Calculated properties

PET-MAD-S 1.6 (machine-learned potential) predicts that monoclinic Cd₃STeSe in Cm has a shear modulus (Hill average) of 14.80 GPa, a Young's modulus (Hill average) of 40.13 GPa, a highest zone-centre vibration of the computed cell of 262.6 cm⁻¹, an energy of mixing from Cd3STe2 and Cd3SSe2 in the P3m1 structure of 3.954 meV/atom, a Poisson's ratio (Hill average) of 0.356 and a longitudinal speed of sound in a polycrystal of 3.508 km/s.

PET-OMAD-S (machine-learned potential) gives tetragonal CaMgSb in I4/mmm a shear modulus (Hill average) of 30.29 GPa, a Young's modulus (Hill average) of 73.92 GPa, an elastic constant C11 of 80.73 GPa, an elastic constant C12 of 36.69 GPa, an elastic constant C13 of 16.15 GPa and an elastic constant C33 of 96.79 GPa.

DFT-LDA gives rhombohedral In₃GaS₃Se₃ in R3 a shear modulus (Hill average) of 21.49 GPa, a Young's modulus (Hill average) of 59.07 GPa, an elastic constant C11 of 120.9 GPa, an elastic constant C12 of 74.87 GPa, an elastic constant C13 of 51.38 GPa and an elastic constant C33 of 111.9 GPa.

HSE06 hybrid DFT predicts that tetragonal Ga₄SbAsBi₂ in I-4 has a shear modulus (Hill average) of 32.30 GPa, a Young's modulus (Hill average) of 80.01 GPa, a highest zone-centre vibration of the computed cell of 238.8 cm⁻¹, an energy of mixing from Ga2SbBi and Ga2AsBi in the I-42d structure of 5.226 meV/atom, a Poisson's ratio (Hill average) of 0.238 and a longitudinal speed of sound in a polycrystal of 3.817 km/s.

GGA-PBEsol gives Ba3Sb2 in P-3m1 a shear modulus (Hill average) of 13.34 GPa, a Young's modulus (Hill average) of 34.64 GPa, an elastic constant C11 of 49.56 GPa, an elastic constant C12 of 25.80 GPa, an elastic constant C13 of 17.13 GPa and an elastic constant C33 of 41.96 GPa.

SOGGA predicts that rhombohedral FrBiCl₆ in R-3 has a shear modulus (Hill average) of 3.22 GPa, a Young's modulus (Hill average) of 8.49 GPa, an elastic constant C11 of 12.29 GPa, an elastic constant C12 of 4.69 GPa and an elastic constant C13 of 3.69 GPa.

PET-MAD-S 1.6 (machine-learned potential) gives monoclinic Al₃GaP₂Bi₂ in C2 a shear modulus (Hill average) of 33.76 GPa, a Young's modulus (Hill average) of 85.08 GPa, a highest zone-centre vibration of the computed cell of 406.1 cm⁻¹, an energy of mixing from Al2PBi and Ga2PBi in the I-42d structure of 1.005 meV/atom, a Poisson's ratio (Hill average) of 0.260 and a longitudinal speed of sound in a polycrystal of 4.513 km/s.

PET-OMat-S (machine-learned potential) gives CaHfNbIr2 in I-4m2 a shear modulus (Hill average) of 39.09 GPa, a Young's modulus (Hill average) of 106.7 GPa, an elastic constant C11 of 175.1 GPa, an elastic constant C12 of 112.3 GPa, an elastic constant C13 of 106.1 GPa and an elastic constant C33 of 182.8 GPa.

PET-OMat-S (machine-learned potential) gives tetragonal VPd in P4/mmm a shear modulus (Hill average) of 92.81 GPa, a Young's modulus (Hill average) of 238.2 GPa, an elastic constant C11 of 371.1 GPa, an elastic constant C12 of 66.14 GPa, an elastic constant C13 of 111.8 GPa and an elastic constant C33 of 326.6 GPa.

PET-OMat-S (machine-learned potential) predicts that tetragonal Rh₂PtSn in P4/mmm has a shear modulus (Hill average) of 92.87 GPa, a Young's modulus (Hill average) of 239.5 GPa, an elastic constant C11 of 282.4 GPa, an elastic constant C12 of 130.2 GPa, an elastic constant C13 of 150.2 GPa and an elastic constant C33 of 279.6 GPa.

GGA-PBEsol predicts that RbLi2BiBr5Cl in P1 has a shear modulus (Hill average) of 6.51 GPa, a Young's modulus (Hill average) of 16.68 GPa, a highest zone-centre vibration of the computed cell of 266.7 cm⁻¹, an energy of mixing from RbLi2BiCl6 and RbLi2BiBr6 in the R-3 structure of 0.267 meV/atom, a Poisson's ratio (Hill average) of 0.282 and a longitudinal speed of sound in a polycrystal of 2.400 km/s.

PET-OMAD-S (machine-learned potential) gives triclinic CsTlCu₂Br₃Cl in P1 a shear modulus (Hill average) of 3.83 GPa, a Young's modulus (Hill average) of 10.15 GPa, a highest zone-centre vibration of the computed cell of 361.9 cm⁻¹, an energy of mixing from CsTlCu2Cl4 and CsTlCu2Br4 in the I222 structure of -2.33 meV/atom, a Poisson's ratio (Hill average) of 0.326 and a longitudinal speed of sound in a polycrystal of 1.774 km/s.

WC predicts that orthorhombic Mg₂PdO₄ in Cmmm has a shear modulus (Hill average) of 70.65 GPa, a Young's modulus (Hill average) of 174.5 GPa, a Poisson's ratio (Hill average) of 0.235, a longitudinal speed of sound in a polycrystal of 6.587 km/s and a transverse speed of sound in a polycrystal of 3.877 km/s.

GGA-PBEsol predicts that cubic ordered Ba₀.₅Sr₀.₅Si₂ in F-43m has a shear modulus (Hill average) of 26.88 GPa, a Young's modulus (Hill average) of 63.22 GPa, an elastic constant C11 of 71.46 GPa, an elastic constant C12 of 13.04 GPa, an elastic constant C44 of 25.43 GPa and a Poisson's ratio (Hill average) of 0.176.

r2SCAN meta-GGA gives monoclinic ordered InI₀.₅Cl₀.₅ in C2/m (remark: doubtful: it relaxed to a cell whose proportions differ from the given one's by over 8%) a shear modulus (Hill average) of 6.13 GPa, a Young's modulus (Hill average) of 15.55 GPa, a highest zone-centre vibration of the computed cell of 233.8 cm⁻¹, a Poisson's ratio (Hill average) of 0.268, a longitudinal speed of sound in a polycrystal of 2.172 km/s and a transverse speed of sound in a polycrystal of 1.223 km/s.

PET-OMAD-S (machine-learned potential) gives Cd4ZnSe5 in I-4m2 a shear modulus (Hill average) of 16.75 GPa, a Young's modulus (Hill average) of 45.49 GPa, an elastic constant C11 of 80.10 GPa, an elastic constant C12 of 31.82 GPa, an elastic constant C13 of 47.23 GPa and an elastic constant C33 of 67.86 GPa.